Formula & Case & Functional & Remark & Result \\
\hline
gaseous SiHBr2I & name: dibromoiodosilane & ωB97M-V//ωB97X-D3(BJ) & - & Si-centred 3p character of the orbital holding the additional electron in the structurally relaxed anion 24 %; I-centred 5p character of the orbital holding the additional electron in the structurally relaxed anion 24 %; Si-centred 3s character of the orbital holding the additional electron in the structurally relaxed anion 23 %; Br-centred 4p character of the orbital holding the additional electron in the structurally relaxed anion 22 %; RMS orbital radius of the additional electron in the relaxed negative ion 2.4 Å \\
gaseous SiMe(OMe) & name: methoxo(methyl)silicon & ωB97M-V//ωB97X-D3(BJ) & more diffuse functions might bind the anion more; the ion is at best metastable & Si-centred 3p character of the orbital holding the additional electron in the structurally relaxed anion 85 %; O-centred 2p character of the orbital holding the additional electron in the structurally relaxed anion 6 %; share of the attached electron's orbital in the relaxed anion not accounted for by the isolated atoms' occupied shells 5 %; RMS orbital radius of the additional electron in the relaxed negative ion 2.3 Å \\